First-principles data

According to LAK on r2SCAN geometries, an O atom (neighbours Zn at 1.83 Å (which has 3 O), Ga at 1.84 Å (4 O), In at 2.15 Å (6 O); 3.07 Å from the defect) at an O vacancy (charge +2; the missing O was bonded to 1 Ga and 3 Zn; nearest metals Ga at 2.3 Å, Zn at 2.6 Å, Zn at 3.1 Å, Zn at 3.5 Å and Ga at 3.6 Å) in InGaZnO4 in a low-density amorphous state at 5.53 g/cm³ (remark: such values missed their lab check; a learned potential made the glass) has a nuclear quadrupole coupling constant C_Q of ¹⁷O of 3.60 MHz and a quadrupolar asymmetry parameter ηQ of 0.66.

According to rev-vdW-DF2, COS adsorbed on the clean NiAl(110) surface (coverage 1.08 per nm², intact) (remark: the same calculation in r2SCAN+rVV10 missed its lab check; at best metastable, as a reacted form is lower in r2SCAN+rVV10) has an adsorption energy (negative if bound) of -1.05 eV.

At the PBEsol on HSE06 geometries level, substitutional Cu on the Si site in 4H-carborundum (4H polytype, charge +1, spin 1, on the hexagonal site of Si, about C1 symmetry, nucleus: Cu with 4 C at 2.00 to 2.02 Å, part of the defect, 2.01 Å from the atom with the most spin) shows an atomic spin population (Voronoi partitioning) of 0.406 electrons.

According to PBEsol on HSE06 geometries, Cu on In's site in bixbyite In2O3 in Ia-3 (charge 0, spin 1, on the In site with 6 O at a mean 2.18 Å, about S6 symmetry, nucleus: Cu with 6 O at 2.05 to 2.06 Å, part of the defect and with the most spin) (remark: transition-metal guests' couplings missed their lab check; the orbital term is left out, and may be large) has an anisotropic part (A∥ − A_iso)/2 of the ⁶³Cu hyperfine interaction of -17.6 MHz.